| crystal | symmetry | method | remark | heat of formation [eV per atom] |
|---|---|---|---|---|
| AsB4P2Sb | No. 115 | PET-OMat-S (machine-learned potential) | - | -0.02 |
| C4Cr | No. 128 | vdW-DF-cx | doubtful: it includes the strain energy of another functional's geometry | 0.98 |
| cubic AuBiCa | - | rev-vdW-DF2 | - | -0.73 |
| As3GaIn4Sb2 | No. 160 | r²SCAN | - | -0.31 |
| Ti4Rh3Au5 | C2/m | LDA | - | -0.47 |
| Rh3Sn | No. 194 | MACE-MPA-0 (machine-learned potential) | - | -0.28 |
| ZrAsP | P4/nmm | HSE06 | doubtful: it includes the strain energy of another functional's geometry | -1.02 |
| NbRh2Ru4Ta | No. 123 | BEEF-vdW | - | -0.30 |